Computed values

According to hybrid DFT (HSE06), Hg2V2O7 in C2/m, No. 12 has an optical transition energy (median) of 6.870 eV. According to hybrid DFT (HSE06), Sn2MgO3 in Pmn21 has an optical transition energy (median) of 5.003 eV. At the SCAN level, the neutral point defect Ar_{i} in LiRhSe2 in P-3m1, No. 164 (36 atoms/cell) shows an optical transition energy (median) of 2.539 eV. At the HSEsol level, AgZnGaS3 in P1 shows an optical transition energy (median) of 6.994 eV. At the revTPSS level, Zn2SnSe4 in P-42m shows an optical transition energy (median) of 4.598 eV. At the B1WC level, ZnCd3Se4 in Amm2 shows an optical transition energy (median) of 5.767 eV. According to mBJ, wurtzite carborundum has an optical transition energy (median) of 8.387 eV. At the DFT (r2SCAN) level, SiN2 in Pa-3, No. 205 shows an optical transition energy (median) of 11.26 eV. At the hybrid DFT (HSE06) level, BeHgPb2S4 in P-42m shows an optical transition energy (median) of 4.861 eV. According to evGW@r²SCAN, TeSeO4 in Pmc21, No. 26 has an optical transition energy (median) of 9.034 eV. At the mBJ level, HgZn4SSe4 in F222, No. 22 shows an optical transition energy (median) of 6.342 eV. According to TASK, Ca2MgS3 in Immm, No. 71 has an optical transition energy (median) of 8.373 eV. According to rev-vdW-DF2, InGaS3 in Cmc21, No. 36 has an optical transition energy (median) of 5.243 eV. At the DFT-PBEsol level, Y3ScO6 in R-3, No. 148 shows an optical transition energy (median) of 8.520 eV. At the GW (G0W0 from HSE06) level, B4AsP3 in P-43m shows an optical transition energy (median) of 7.176 eV. According to DFT-PBEsol, wurtzite gallium mononitride in P63mc, No. 186 has an optical transition energy (median) of 7.479 eV. According to DFT-PBEsol, strontium indium oxide in P21/m, No. 11 has an optical transition energy (median) of 7.808 eV. According to CAM-B3LYP, Hg2Zn8S2Te5Se3 in C2, No. 5 has an optical transition energy (median) of 8.690 eV. According to B1WC, HfS2Cl2 in C2/m, No. 12 has an optical transition energy (median) of 8.013 eV. According to DFT-PBEsol, GaAl5As6 in P-4m2 has an optical transition energy (median) of 4.226 eV. According to hybrid DFT (HSE06), Sr2MgH6 in P-3m1, No. 164 has an optical transition energy (median) of 7.243 eV. According to DD-r²SCANH, Li4ZnN2 in C2/m has an optical transition energy (median) of 6.638 eV. At the HSE03 level, Rh2P2SeS in P21, No. 4 shows an optical transition energy (median) of 3.938 eV. According to rMS-RPBEl, Cu4Al2InBS8 in C2, No. 5 has an optical transition energy (median) of 5.995 eV.